{"formula": "4H-SiC(000-1) (top C atoms each bonded to one H) after replacing 3.1 H/nm² with Br", "case": "reaction H(surface) + HBr(g) → Br(surface) + H2(g), 0.98 nm^2 surface supercell", "xc": "r2SCAN+rVV10", "remark": "this method missed its lab check on metals; on the hexagonally stacked one of this polytype's two terraces", "mean reaction energy (from zero up to this coverage) [eV]": 0.51, "mean reaction energy (from 1.0 per nm² up to this coverage) [eV]": 0.52}
{"formula": "β-Si3N4(10-10) with 4.5 NH2 and 4.5 NH per nm², after adsorbing 1.5 HF per nm²", "case": "reaction HF(g) → HF(surface, split or whole), 1.32 nm² cell", "xc": "r2SCAN+rVV10", "remark": "not checked against measurements", "mean reaction energy (from zero up to this coverage) [eV]": -1.61, "mean reaction energy (from 0.8 per nm² up to this coverage) [eV]": -1.64}
{"formula": "(2×1)-reconstructed Ge(100) with OH/H-capped dimers (one of each per dimer, every OH on the same side of the row) after OH→F exchange of 2.3 per nm²", "case": "reaction OH(surface) + HF(g) → F(surface) + H2O(g), 1.28 nm^2 surface supercell", "xc": "RPBE//r2SCAN+rVV10", "remark": "r2SCAN+rVV10 missed its lab check on metals", "mean reaction energy (from zero up to this coverage) [eV]": -0.31, "mean reaction energy (from 1.6 per nm² up to this coverage) [eV]": -0.29}
{"formula": "HCl-treated bixbyite Y2O3(111) (bare before treatment, 6.2 HCl/nm² adsorbed)", "case": "reaction HCl(g) → HCl(surface, split or whole), 1.94 nm^2 surface supercell", "xc": "HSE06//r2SCAN+rVV10", "remark": "not checked against measurements; a rebuilt layer, which a real surface needn't reach", "mean reaction energy (from 4.6 per nm² up to this coverage) [eV]": -0.64}
{"formula": "initially bare ZrN(100), after adsorbing 9.5 F per nm²", "case": "reaction F(g) → F(surface), 0.84 nm² cell", "xc": "rev-vdW-DF2//r2SCAN+rVV10", "remark": "not checked against measurements; a rebuilt layer, which a real surface needn't reach", "mean reaction energy (from zero up to this coverage) [eV]": -5.77}